Simulation summary

SnPb5SiC (I-4) was studied in HSE12s (remark: doubtful: the cell and its end members may not have kept one structure), where its energy of mixing ΔE_mix (reference states: SnPb5Si2 and SnPb5C2, both in space group I-4) equals 10.30 meV/atom.